Calculated properties

Sc3Sb2Se [Immm, No. 71] by PET-OMAD-S (machine-learned potential) => formation energy -1.24 eV per atom
MnPd9Au2 [P4/mmm, No. 123] by vdW-DF-cx (remark: doubtful: it includes the strain energy of another functional's geometry) => formation energy -0.09 eV per atom